Calculated properties

PbHfO3 [Amm2, No. 38]
functional: LDA
remark: doubtful: it includes the strain energy of another functional's geometry
E_form: -2.81 eV per atom

La4HfZr2O12 [R-3, No. 148], uniaxial [11-20] strain of -1%
functional: GGA-PBEsol
lattice constant a: 5.793 Å
unit cell dimension c: 26.44 Å
crystallographic density Dx: 7.235 g/cm³
average nearest-neighbor distance: 2.126 Å
shortest bond length from O to its first coordination sphere: 2.038 Å
longest O–neighbour distance in the first coordination sphere: 2.422 Å

cooperite (PtS), -1% biaxial strain parallel to (001)
functional: SevenNet-0 (machine-learned potential)
remark: without LO-TO splitting
ω_max(Γ): 382 1/cm

ZrWMo2N4 [P2/m, No. 10]
functional: RPBE
near-Fermi-level density of states (DOS, window half-width ≈ 0.2 eV): 0.461 states/eV per atom

V3C2F [P-4m2, No. 115], +2.4% biaxial strain parallel to (001)
functional: GGA-PBE
remark: doubtful
strain-induced change in total energy: 11.14 meV per atom

GaAlO3 [R3m, No. 160], +1% biaxial strain parallel to (0001)
functional: TPSS
cell volume per atom: 10.0 Å3/atom

ZrV [Cmmm]
functional: vdW-DF-cx
remark: not the ground state
near-Fermi-level density of states (DOS, window half-width ≈ 0.2 eV): 1.762 states/eV per atom
⟨vF⟩: 3.392 10⁵ m/s
DOS spin polarization near EF: -3.93 %
maximum spin magnetic moment on a single atom: 0.667 Bohr magnetons

ScZnInO4 [R3m, No. 160]
functional: GGA-PBEsol
lowest optical-branch frequency at the BZ center (negative for an imaginary mode): 79.34 1/cm

SrZrAl8 [C2/m, No. 12]
functional: PET-OMat-S (machine-learned potential)
cell volume per atom: 20.2 Å3/atom

ZrTi4N5 [Immm], -1% biaxial strain in the (001) plane
functional: GFN1-xTB (tight binding)
strain-induced change in total energy: 2.185 meV per atom
avg. in-plane stress (+ = tension): -4.574 GPa

HfPtSe2Te2 [Pm, No. 6], at the lattice parameters of HfZrSe2Te2
functional: LDA
near-Fermi-level density of states (DOS, window half-width ≈ 0.2 eV): 0.229 states/eV per atom

CuPt-ordered InGaP2 [R3m], -2.4% biaxial strain in the (10-10) plane
functional: GGA-PBE
unit cell dimension c: 19.45 Å
crystallographic density Dx: 4.473 g/cm³
average nearest-neighbor distance: 2.402 Å
shortest bond length from Ga to its first coordination sphere: 2.342 Å
longest Ga–neighbour distance in the first coordination sphere: 2.457 Å
strain perpendicular to the (10-10) plane: 1.645 %

ordered Mg0.25Cd0.75O [P3m1, No. 156], uniaxial [0001] strain of +1%
functional: AM05
strain-induced change in total energy: 0.354 meV per atom
uniaxial normal stress (compression negative): 0.803 GPa

Sr3CaMn2O8 [P4mm, No. 99]
functional: PBE+U
lattice constant a: 3.815 Å
unit cell dimension c: 12.45 Å

YGaAlN3 [Imm2, No. 44]
functional: RPBE
harmonic average of the effective mass of holes over crystal directions: 0.408 m_e

1T-FeCl2 [P-3m1, No. 164], initial structure: 1T (octahedral)
functional: GGA-PBE
near-Fermi-level density of states (DOS, window half-width ≈ 0.2 eV): 0.854 states/eV per atom
⟨vF⟩: 1.374 10⁵ m/s
DOS spin polarization near EF: -100 %
maximum spin magnetic moment on a single atom: 3.409 Bohr magnetons
measured: FeCl2 (R-3m): ordered moment = 4.2 μB (for Fe, 4.2 K)